{"formula": "ordered Ta0.25Nb0.75P2", "sg": "P1, no. 1", "case": "+3.6% (001) biaxial strain, out-of-plane dimension fixed", "xc": "HSE", "calculated band gap [eV]": 0.00}
{"formula": "Na2La2SbCl5", "sg": "I4/mmm, no. 139", "case": "at p = 0.5 GPa", "xc": "HSE06+D3(BJ)", "calculated band gap [eV]": 0.39}
{"formula": "Cs2LuInI6", "sg": "P4/mmm, no. 123", "case": "P4/mmm ordered phase, 67% dissimilar pairs", "xc": "r²SCAN", "calculated band gap [eV]": 1.37}
{"formula": "Ga6PAs5", "sg": "C2", "xc": "MVS", "calculated band gap [eV]": 2.10}
{"formula": "VS2", "sg": "Pa-3, no. 205", "case": "AFM ↑↑↓↓", "xc": "sX-LDA", "calculated band gap [eV]": 2.34}
{"formula": "In2Al5Sb6As", "sg": "R3m, no. 160", "case": "under biaxial strain of -1.5% in the (0001) plane", "xc": "r²SCAN", "calculated band gap [eV]": 0.29}
{"formula": "LaNd2SnO", "sg": "P4/mmm, no. 123", "case": "under biaxial strain of -1% in the (001) plane", "xc": "GGA-PBEsol", "calculated band gap [eV]": 0.00}
{"formula": "Pb2Cd3SnS6", "sg": "P3m1, no. 156", "case": "at the lattice parameters of Pb2Cd3SnSe6", "xc": "HSE", "remark": "doubtful: a control may not isolate what it is meant to, or may not be quite as described", "calculated band gap [eV]": 1.34}
{"formula": "Hf2VRu", "sg": "P4/mmm, no. 123", "xc": "TM", "remark": "not the ground state", "calculated band gap [eV]": 0.00}
{"formula": "KNp2Te6", "sg": "Immm, no. 71", "case": "+3% (001) biaxial strain, out-of-plane dimension fixed", "xc": "HSE", "calculated band gap [eV]": 0.00}
{"formula": "Al3PO7", "sg": "R3m", "xc": "DD-r²SCANH", "calculated band gap [eV]": 9.52}
{"formula": "C10H9BrN2O", "sg": "P-1, no. 2", "xc": "CAM-B3LYP", "calculated band gap [eV]": 6.91}
{"formula": "SrMgSi", "sg": "Pnma, no. 62", "case": "-2% strain applied along the [100] axis", "xc": "revM11", "remark": "doubtful", "calculated band gap [eV]": 4.09}
{"formula": "SbNO2F6", "sg": "Cmmm, no. 65", "xc": "LDA", "calculated band gap [eV]": 3.46}
{"formula": "Rb2AsGeH", "sg": "P21/m, no. 11", "xc": "SCAN", "calculated band gap [eV]": 0.53}
{"formula": "CoPd4", "sg": "I4/m, no. 87", "case": "ferromagnetic", "xc": "WC", "calculated band gap [eV]": 0.00}
{"formula": "Ag2BiPO6", "sg": "C2/m", "case": "on the lattice of Ag2VPO6", "xc": "HSE", "calculated band gap [eV]": 1.73}
{"formula": "Ti2PtCuAl2", "sg": "P-6m2, no. 187", "case": "-2.4% strain applied along the [1-100] axis", "xc": "GGA-PBEsol", "calculated band gap [eV]": 0.00}
{"formula": "Ba2Au3Pb4As", "sg": "P-4m2", "xc": "HISS", "calculated band gap [eV]": 0.00}
{"formula": "Pb3SnS4", "sg": "C2/c, no. 15", "xc": "HSEsol", "calculated band gap [eV]": 0.44}
{"formula": "MnN", "sg": "I4/mmm, no. 139", "case": "under biaxial strain of -2% in the (100) plane", "xc": "mBEEF", "calculated band gap [eV]": 0.00}
{"formula": "Cs2Te3", "sg": "Cmc21", "case": "-1% uniaxial strain along [100]", "xc": "HSE06@PBE", "calculated band gap [eV]": 1.09}
{"formula": "MnAg2Ga", "sg": "P4/mmm, no. 123", "xc": "r²SCAN", "calculated band gap [eV]": 0.00}
{"formula": "Ba2NiAg3Si2", "sg": "P3m1, no. 156", "xc": "optB86b-vdW", "calculated band gap [eV]": 0.00}